Calculated properties

| crystal | method | heat of formation [eV/atom] |
|---|---|---|
| stibiocolumbite (NbSbO4) | HSE06, corrected for spin-orbit coupling | -2.15 |